When Hf on Al's site next to Zn on Al's site in wurtzite AlN [P63mc] (charge +1, spin 1/2, about Cs symmetry, nucleus: Al with 4 N at 1.87 to 1.90 Å, 1.9 Å from the atom with the most spin, mean of 2 alike) is calculated with DD-PBE0 on HSE06 geometries (remark: the isotropic part lacks core polarization), the a_iso(²⁷Al) is -23.6 MHz and the ²⁷Al dipolar hyperfine coupling b (A∥ = a_iso + 2b) is 0.98 MHz.